Calculated properties

With PBEsol at r2SCAN's lattice, we obtain for a N-on-Si antisite defect (NSi) in beta-silicon nitride (P63/m) (charge state -1, C1 symmetry) (remark: the defect has a further local mode, which wasn't calculated) a mean distance from N to 2 N neighbours (for the defect's N) of 1.353 Å.
With scalar-relativistic Hartree-Fock, we obtain for the B + Co system (two neutral atoms in free space) (pair energy minus the sum of the isolated-atom energies, lowest state found) (remark: not checked against measurements) an interaction energy (0.8 Å apart) of 52.77 eV, an interaction energy (0.9 Å apart) of 31.12 eV, an interaction energy (1 Å apart) of 19.10 eV, an interaction energy (1.1 Å apart) of 12.28 eV, an interaction energy (1.2 Å apart) of 8.152 eV and an interaction energy (1.3 Å apart) of 5.448 eV.
With ωB97M-V//ωB97X-D3(BJ), we obtain for e + Sn(SH) → Sn+ + SH- + e (ion-pair production, gas phase) (remark: not checked against measurements) a thermochemical threshold energy at 0 K of 7.74 eV.
With HSE06 on r2SCAN geometries, we obtain for an O atom (bonded to 3 In; 3.04 Å from the defect) at interstitial H (charge -1; as a hydroxyl; nearest metals Zn at 2.6 Å, In at 2.8 Å, In at 2.8 Å, Zn at 2.9 Å and Zn at 3.1 Å) in amorphous InGaZnO4 of low density (4.75 g/cm³) (remark: such values missed their lab check; a learned potential made the glass; it may ionize in a larger cell; metals trap two of the electrons, and in HSE06 such forms are almost never as stable as charge +1) a quadrupole coupling C_Q of ¹⁷O of 6.00 MHz.
Calculations on the acid dissociation [Co(C2H8N2)(H2O)4]²⁺ ⇌ [Co(C2H8N2)(OH)(H2O)2]⁺ + H2O + H⁺ in water (ligand, in any protonation state: ethylenediamine) with r2SCAN-D4/SMD//B3LYP-D4 with no outer waters and a literature proton hydration energy (remark: the same calculation in ωB97M-V/SMD missed its lab check; the method's mean absolute error on like measurements is 4.0 log units) yield a pKa at 25 °C of 10.6.
With transition-state theory on optB88-vdW//r2SCAN+rVV10, we obtain for MoCl5 adsorbed on a full inhibitor layer of isopropanol (bound by iPrOH → C3H7O* + ½ H2; 4.0 per nm²), less one molecule per cell, on bare W(110) (1.48 nm² cell) (remark: not checked against measurements; its electronic state is in doubt; with estimated vibrations) a Arrhenius activation energy of molecular desorption (400 °C) of 4.47 eV, a log10 of the rate constant of molecular desorption in s⁻¹ (250 °C) of -24.4, a log10 of the rate constant of molecular desorption in s⁻¹ (400 °C) of -14.8 and a log10 of the rate constant of molecular desorption in s⁻¹ (550 °C) of -8.7.
With r2SCAN + a Boltzmann size-effect model, we obtain for Li5Ni3N3 (P-62m) (monocrystalline with (10-10) top facet, current flow along [0001], zero surface specularity) (remark: not checked against measurements; its bulk resistivity comes from a calculation that missed its lab check) a square-wire resistivity at 295 K (5 nm wide) of 2.21 μΩ cm, a square-wire resistivity at 295 K (10 nm wide) of 1.60 μΩ cm and a square-wire resistivity at 295 K (20 nm wide) of 1.28 μΩ cm.
Calculations on the reaction CHO2* → H* + CO2 at a full inhibitor layer of HCOOH (bound by HCOOH → CHO2* + ½ H2; 7.2 per nm²) on clean (110) facet of Mo (1.54 nm² periodic slab model) with transition-state theory on optB88-vdW//r2SCAN+rVV10 (remark: r2SCAN+rVV10 missed its lab check on layers' densities and losses; a higher saddle may lie on the way) yield a log10 of the net rate per site in s⁻¹, ignoring competing reactions (150 °C) of -4.2, a log10 of the net rate per site in s⁻¹, ignoring competing reactions (250 °C) of -0.4, a log10 of the net rate per site in s⁻¹, ignoring competing reactions (350 °C) of 2.0 and a log10 of the net rate per site in s⁻¹, ignoring competing reactions (450 °C) of 3.7.
Calculations on lutetium-doped wurtzite AlN (16.7% of cation sites) ((0001) epitaxial film, +3% biaxial strain, alloy modeled by one Al40Lu8N48 SQS) with r2SCAN+rVV10 (remark: this method missed its lab check) yield an electromechanical coupling kt² of 21.4 %.
Calculations on MoCl5 on hydroxylated α-Al2O3(0001) with 15.3 bridging OH per nm² (adsorbed without dissociation, 0.73/nm²) with r2SCAN+rVV10 (remark: at best metastable, as a reacted form is lower in r2SCAN+rVV10; a bond of the surface opens) yield a shortest bond from adsorbate Mo to surface O of 1.99 Å, a shortest hydrogen bond (O-H···Cl, from the surface's H to the acceptor) of 2.12 Å and a largest change in Mo-Cl bond length on adsorption of 0.166 Å.
With r²SCAN, we obtain for an O atom (bonded to 2 In, 1 Ga and 1 Zn; 3.13 Å from the defect) at an O vacancy holding two H (charge 0; as two H on metals; the missing O was bonded to 1 In, 1 Ga and 2 Zn; nearest metals In at 1.9 Å, Ga at 2.0 Å, Zn at 2.1 Å, Zn at 2.2 Å and Zn at 3.6 Å) in amorphous phase of In-Ga-Zn-O with 2:1:1 cation stoichiometry (remark: such values missed their lab check; a learned potential made the glass) a quadrupole coupling C_Q of ¹⁷O of -1.31 MHz and a field-gradient asymmetry η of 0.88.
With DFT-LDA, we obtain for a single NbOBr2 sheet adopting the NbOI2 crystal structure (at +4% strain along the halogen-bridged axis with the other axis held, relaxed from a polar start) (remark: not checked against measurements; it has no polar well) a valence band maximum relative to the vacuum above of -5.740 eV and a conduction band minimum relative to the vacuum above of -5.243 eV.
With r2SCAN + Boltzmann transport with a constant mean free path, we obtain for LaNiSn2 (Cmcm) (geometry optimized at the r²SCAN level, axis convention a < c < b) (remark: this method missed its lab check) an apparent carrier density from the size of the mean Hall coefficient at 295 K of 1.90 ×10²² cm⁻³ and a Hall mobility at 295 K per nm of mean free path of 1.82 cm²/(V s).
With one-shot HSE06 on r2SCAN+rVV10 orbitals and geometries, we obtain for a free-standing ZrO2 slab (parent phase: tetragonal P42/nmc, orientation: (101), cation layers: 5) (Miller indices referred to a 3.6 × 3.6 × 5.2 Å cell, NH substituted for O, 2 per 45 Å² surface cell on each side) (remark: not checked against measurements) a surface energy (mean of both faces, relative to the crystal and free NH3 and H2O at 0 K) of 1.85 J/m2, an energy relative to the bulk monoclinic (P21/c) phase and free NH3 and H2O at 0 K of 621.2 meV per cation, an energy of the crystal that it was cut from relative to the bulk monoclinic (P21/c) phase of 96.6 meV per cation and an energy change from the bare film (per O replaced by NH, taking up NH3 and giving off H2O, negative if favorable) of 0.977 eV.
With rev-vdW-DF2 on r2SCAN+rVV10 geometries, we obtain for the reaction Si-CH3 + HCl → Si-Cl + CH4 of one molecule with one Si-CH3 bond in methyl-terminated OSG (SiCOH) with Me/Si ≈ 0.67 (Si27C18O45H54 cell) (attack at the Si of one SiO3C1 unit, 1.85 Å bond picked for low final-state energy, leaving C attached to 3 H and 1 Si at 111°, 111° and 111° to this bond) (remark: not checked against measurements; the glass is a bond-switching model) an energy of the molecule beside the bond before it reacts (relative to the free gas and the empty glass) of -0.22 eV.
With PBEsol on HSE06 geometries, we obtain for a Si monovacancy next to an interstitial H atom (V_Si–H_i) in zinc-blende SiGe (F-43m) (an ordered alloy, charge -1, spin 1, about C3v symmetry, nucleus: Si with 4 Ge at 2.40 Å, 2.4 Å from the atom with the most spin, mean of 3 alike) a net spin on the atom (in its Voronoi cell) of 0.028 electrons.